| Formula | Theory | Remark | Result |
|---|---|---|---|
| P4/mmm MnPt(001) on Fm-3m Cu(100) | r²SCAN+rVV10 | - | work of separation 3.51 J/m²; shortest distance across 2.44 Å; contact potential 0.58 eV |
| film of tetragonal AgGaSe$_2$ (110) on tetragonal AgAlSe$_2$ (110), fit 2 | r²SCAN+rVV10 | - | work of separation 1.01 J/m²; shortest distance across 2.39 Å; interface dipole -0.06 eV |
| film of trigonal PtTe$_2$ (0001) on rhombohedral MoS$_2$ (0001) | r²SCAN+rVV10 | this method failed a lab check: work of separation | work of separation 0.30 J/m² |
| I4/mcm CoSn2(110) on P6/mmm SrPd5(10-10) | r²SCAN+rVV10 | - | work of separation 3.44 J/m²; shortest distance across 2.52 Å; contact potential -0.98 eV |
| NiAl (110)–LaB$_6$ (111) interface | r²SCAN+rVV10 | - | work of separation 1.76 J/m²; work of adhesion (at most twice the metal's surface energy) 1.76 J/m²; contact angle 97 degrees; spacing 1.85 Å |
| film of cubic LaSb (100) on cubic YRh$_2$ (100) | r²SCAN+rVV10 | - | work of separation 2.08 J/m²; shortest distance across 2.54 Å; contact potential -0.36 eV |
| film of tetragonal IrO$_2$ (100) on cubic ZnS (110) | r²SCAN+rVV10 | this method failed a lab check: work of separation | work of separation 1.12 J/m² |
| film of orthorhombic ZrGe (001) on orthorhombic MoO$_3$ (100) | r²SCAN+rVV10 | this method failed a lab check: work of separation | work of separation 1.64 J/m² |
| film of cubic CoCr$_2$O$_4$ (111) on trigonal PtS$_2$ (0001) | r²SCAN+rVV10 | - | work of separation 0.30 J/m²; shortest distance across 1.50 Å; interface dipole -0.31 eV |
| film of orthorhombic Cu$_2$MgSiS$_4$ (010) on tetragonal BaSe$_3$ (100) | r²SCAN+rVV10 | - | work of separation 0.42 J/m²; shortest distance across 2.41 Å; interface dipole 0.16 eV |
| R-3c Zr3O(0001) on Fm-3m Rh(111) | r²SCAN+rVV10 | - | work of separation 5.87 J/m²; shortest distance across 2.48 Å; contact potential -0.71 eV |
| Ibam Ba2ZnAs2(110) on P4/nmm AgLaOS(102) | r²SCAN+rVV10 | - | work of separation 0.86 J/m²; shortest distance across 2.56 Å; interface dipole -1.30 eV |
| film of trigonal Si$_3$N$_4$ (10$\bar{1}$0) on tetragonal BaSrTi$_2$O$_6$ (100) [perovskite (110)] | r²SCAN+rVV10 | - | work of separation 2.96 J/m²; shortest distance across 1.62 Å; interface dipole 3.77 eV |
| film of cubic Fe$_3$Si (110) on tetragonal ZnSnAs$_2$ (110) | r²SCAN+rVV10 | this method failed a lab check: work of separation | work of separation 2.21 J/m² |
| film of rhombohedral Y$_2$C (0001) on tetragonal CoPt (001) | r²SCAN+rVV10 | - | work of separation 4.10 J/m²; shortest distance across 2.70 Å; contact potential -1.32 eV |
| film of cubic ScB$_{12}$ (111) on hexagonal MoSe$_2$ (0001) | r²SCAN+rVV10 | this method failed a lab check: work of separation | work of separation 0.57 J/m² |